## Pb<sub>4</sub>MgS<sub>3</sub>Se<sub>2</sub> (I4mm, #107)
LAK results
remark: doubtful: it includes the strain energy of another functional's geometry
enthalpy of formation: -0.82 eV atom⁻¹